Computed values

1. bare Ta(110), surface Ta atom (bonded to 10 Ta, and to 2 C and Ru of the adsorbate; 0.1 Å above the adsorbate-free surface's top heavy atom) beside the adsorbed product of the step Ru(dmbd)(CO)3 → Ru(dmbd)(CO)2* + CO* (dmbd = 2,3-dimethylbutadiene), coverage 0.81 per nm²: r2SCAN+rVV10 (remark: the product may have lower forms) length of the shortest tantalum–tantalum bond 2.80 Å, Ta-Ta bond length (max) 3.54 Å, minimum Ta–C bond distance to the adsorbed species 2.04 Å, maximum Ta–C bond distance to the adsorbate 2.13 Å, r(Ta_surf–Ru_ads) 2.72 Å